Compound & Symmetry & Theory & Electron effective mass [m₀] \\
\hline
yttrium orthoscandate & P3m1, trigonal & PBE & 1.00 \\
diopside (CaMgSi2O6) & C2/c & LDA & 0.45 \\